Computed values

Calculations on Al4AuPt2 (space group C2/m, #12) with r2SCAN yield an unscreened Drude ħω_p of 6.46 eV, a lowest bare plasma energy over all polarisations of 3.92 eV, a lowest plasmon frequency of 17.51 eV, a negative of the ratio of the real to the imaginary part of the permittivity at 633 nm of 0.76, a solar absorptivity of the opaque material of 33 % and a visible light transmittance of a 10 nm film of 39 %.